Computed values

According to r2SCAN, Na6O2S (P-31m, no. 162) has a static relative permittivity of 7.2.

According to r2SCAN, Cs2SrPb2Se4 (C2/m, no. 12) (ε_biax = -1% in the (001) plane) has a static relative permittivity of 11.0.

In the lab, Sr(Al0.5Nb0.5)O3 (alloy, cubic) shows a static permittivity of 17.3. At the PBEsol level, Sr2AlNbO6 (I4/m, no. 87) shows a static relative permittivity of 27.1.

At the r2SCAN level, Ba2SrCl6 (P-62m, no. 189) shows a static relative permittivity of 9.6.